Within mBEEF, Sn substituting for Ti in TiCr2 (Fd-3m) (1 in 8) is found to have a substitutional energy of 0.3 eV.
Within HSE06, a (010)-oriented film of copper antimonide Cu5Sb (approximately 8 Å thick, with Bi on the outermost Sb sites) is found to have a calculated VBM–CBM gap of 0.0 eV.
Within r2SCAN, a (001)-oriented film of intermetallic LaRuIn4 (thickness t ≈ 15 Å (ordered-cell indices), Ga substitution at the outermost In sites) (remark: doubtful: the average over energy may be far from the value at the Fermi level itself, and can even change the other way) is found to have an electronic density of states near the Fermi level (within about 0.2 eV) of 0.464 states/eV per atom.
Within HSE06, the (100) surface of KAgF5 (C2/m) (8.5 Å film) (remark: doubtful: it includes the strain energy of another functional's geometry) is found to have a specific surface energy of 0.1 J/m^2.